DFT results

Calculations on neutral P_i in KNa2P [Pmmn] (32-atom supercell) with DFT (r2SCAN) yield a calculated maximum bandgap in the neighbourhood of the Fermi energy of 0.251 eV and a calculated HOMO-LUMO energy gap ΔE_HL of 0.251 eV.